Simulation summary

formula	symmetry	system	method	remark	result
Cd3Zn5Te8	Pmm2	Bi substituting for Te (site 5 of 6), 1-in-16 replacement	r2SCAN+D3(BJ)-ATM	doubtful	ΔE_sub 2.0 eV
In3BP4	Pmm2	-	GFN1-xTB (tight binding)	-	maximum zone-centre phonon frequency ω_max of the modelled cell 612.6 cm⁻¹
EuHg	Pm-3m	-	DFT-PBEsol	doubtful	electronic density of states near the Fermi level (within about 0.2 eV) 1.637 states/eV per atom
MgBe7C4	P-43m	-	DFT-HSE06	-	formation energy per atom -0.1 eV/atom